Calculated properties

Ac2O4TeTh [#123] | r²SCAN | ρ_calc: 8.85 g cm⁻³ | E_hull (compound itself excluded from the hull): 35 meV/atom | atomization energy per atom: 6.92 eV/atom
K2Mo3O12Th [#15] | r²SCAN | ρ_calc: 4.72 g cm⁻³ | E_hull (compound itself excluded from the hull): -5 meV/atom | atomization energy per atom: 5.82 eV/atom; vs experiment: density = 4.75 g/cm³ (monoclinically distorted scheelite, experimental)
CuInGeSiAs4 [I-4] | r²SCAN | ρ_calc: 5.26 g cm⁻³ | E_hull (compound itself excluded from the hull): 0 meV/atom | atomization energy per atom: 3.45 eV/atom
GeN2Sr [#166] | r2SCAN+rVV10 | ρ_calc: 6.29 g cm⁻³ | E_hull (compound itself excluded from the hull): 504 meV/atom | atomization energy per atom: 4.21 eV/atom
MgP2Zn2 [#164] | r²SCAN | ρ_calc: 4.17 g cm⁻³ | E_hull (compound itself excluded from the hull): -28 meV/atom | atomization energy per atom: 2.77 eV/atom
LiNb2O4 [Pmma] | r²SCAN | ρ_calc: 5.43 g cm⁻³ | E_hull (compound itself excluded from the hull): 107 meV/atom | atomization energy per atom: 6.27 eV/atom | N(E_F): 0.23 per eV per atom
Al2CaTe4 [#82] | r2SCAN+rVV10 | ρ_calc: 4.33 g cm⁻³ | E_hull (compound itself excluded from the hull): 56 meV/atom | atomization energy per atom: 3.69 eV/atom
BaCu3Li6 [#191] | r²SCAN | ρ_calc: 2.82 g cm⁻³ | atomization energy per atom: 2.34 eV/atom | N(E_F): 0.439 per eV per atom
AsBi3Cs4Sn2 [#8] | r²SCAN | ρ_calc: 5.08 g cm⁻³ | E_hull (compound itself excluded from the hull): 9 meV/atom | atomization energy per atom: 2.37 eV/atom
AuCo2NaO4 [#164] | r2SCAN+U | ρ_calc: 8.22 g cm⁻³ | E_hull (compound itself excluded from the hull): 1 meV/atom
CS2Sc3 [#164] | r²SCAN | ρ_calc: 3.63 g cm⁻³ | E_hull (compound itself excluded from the hull): 38 meV/atom | N(E_F): 0.28 per eV per atom
Ge3La3Lu2 [#193] | r²SCAN | ρ_calc: 7.48 g cm⁻³ | atomization energy per atom: 4.80 eV/atom | N(E_F): 0.656 per eV per atom